DFT results

[hybrid DFT (HSE06)] Pb₂Fe [I4/mcm]: computed E_g = 0.00 eV
[optB88-vdW] AlPt₄Ti [Cmmm], +1% equibiaxial strain in (001): computed E_g = 0.00 eV
[HSE06+D3(BJ)] Ga₃AlSe₄F₄ [P3m1]: computed E_g = 3.84 eV
[DFT (LDA)] Nb2V2Au3 [P3m1] (remark: not the ground state): computed E_g = 0.00 eV